Computed values

formula	space group	case	functional	result
Na₈Ba₃SrMg₄P₈O₃₂	#147	-	GGA-PBEsol	ρ_calc 3.82 g/cm³
Zr₁₂Cs₄C₉O₆	#147	-	r2SCAN+rVV10	ρ_calc 3.80 g/cm³; cohesive energy of the solid 6.87 eV atom⁻¹
Nb₇S₃	#12	no spin	r²SCAN	ρ_calc 7.10 g/cm³; cohesive energy of the solid 6.01 eV atom⁻¹; DOS at EF 0.632 per eV per atom
Ca₃Pd₃B₄O₁₂	#220	-	r2SCAN+rVV10	ρ_calc 4.01 g/cm³; energy above the lowest-energy combination of other phases 177 meV/atom; cohesive energy of the solid 5.83 eV atom⁻¹